With r2SCAN+rVV10, we obtain for TaW intermetallic (P-1) a density of states within about 0.4 eV of the Fermi level of 0.688 states/eV per atom.

Calculations on a neutral V-on-Mg antisite in MgVF6 (R-3) (32-atom cell) with optB88-vdW yield a density of states within about 0.4 eV of the Fermi level of 0.475 states/eV per atom, a spin polarisation near the Fermi level of 99.97 %, a net spin moment of the cell of 7 μB and a largest spin moment on one atom of 1.714 μB.

With HSEsol, we obtain for LaCoIn5 (P4/mmm) a density of states within about 0.4 eV of the Fermi level of 0.347 states/eV per atom.

Calculations on a neutral lanthanum vacancy in lanthanum ruthenium rhodium germanide La2Ru3RhGe4 (P-4m2) (calculated in a cell of 30 atoms) with DFT-r2SCAN yield a density of states within about 0.4 eV of the Fermi level of 0.461 states/eV per atom.

Calculations on magnesium incorporated on the silicon sublattice in ε-FeSi-type NiSi (substituted fraction x = 1/16) with DFT-HSE06 yield a density of states within about 0.4 eV of the Fermi level of 0.218 states/eV per atom.

Calculations on a neutral carbon interstitial in hafnium niobium nitride HfNbN2 (P-6m2) (calculated in a cell of 48 atoms) with DFT-PBEsol yield a density of states within about 0.4 eV of the Fermi level of 0.298 states/eV per atom.

With r2SCAN+SOC, we obtain for neutral vanadium on the niobium site (next to 12 Nb, 1 Pt and 1 V) in Nb6VPt intermetallic (I4/mmm) (calculated in a cell of 32 atoms) a density of states within about 0.4 eV of the Fermi level of 0.899 states/eV per atom.

Calculations on BaMg6Al2 intermetallic (P4/mmm) with DFT-r2SCAN yield a density of states within about 0.4 eV of the Fermi level of 0.389 states/eV per atom.

With r2SCAN+D3(BJ), we obtain for Bi2Te3-type In2Te3 (R-3m) a density of states within about 0.4 eV of the Fermi level of 0.289 states/eV per atom.

Calculations on cadmium incorporated on the aluminum sublattice (site 1 of 2) in Hf12TiAl3 intermetallic (P4/mmm) (substituted fraction x = 1/6) with DFT-PBEsol yield a density of states within about 0.4 eV of the Fermi level of 0.964 states/eV per atom.

With DFT-HSE06, we obtain for neutral magnesium on the tin site (site 3 of 3) in MgLa2Pt3Sn4 intermetallic (P-4m2) (calculated in a cell of 30 atoms) a density of states within about 0.4 eV of the Fermi level of 0.363 states/eV per atom.

Calculations on the titanium rhodium nickel antimonide Ti2RhNiSb2 (R3m) with optB88-vdW yield a density of states within about 0.4 eV of the Fermi level of 0.990 states/eV per atom.

With DFT-PBEsol, we obtain for cadmium incorporated on the palladium sublattice (next to 12 Pd) in TiPd7 intermetallic (C2/m) (substituted fraction x = 1/28) (remark: doubtful: it relaxed to a cell whose proportions differ from the given one's by over 8%) a density of states within about 0.4 eV of the Fermi level of 0.813 states/eV per atom.

Calculations on a neutral Ir vacancy in La2MnIr3 (R-3m) (24-atom cell) with DFT-r2SCAN yield a density of states within about 0.4 eV of the Fermi level of 0.656 states/eV per atom, a spin polarisation near the Fermi level of -10.16 %, a net spin moment of the cell of 14.17 μB and a largest spin moment on one atom of 3.767 μB.

Calculations on MgHfRhGa (F-43m) with DFT-r2SCAN yield a density of states within about 0.4 eV of the Fermi level of 0.421 states/eV per atom.

Calculations on lanthanum incorporated on the zirconium sublattice (6-fold site) in hexagonal ZrO (P-62m) (substituted fraction x = 1/18) with DFT-PBEsol yield a density of states within about 0.4 eV of the Fermi level of 0.131 states/eV per atom.